{"formula": "Al3BC3", "sg": "P63/mmc", "xc": "r2SCAN", "calculated smallest direct gap [eV]": 2.70}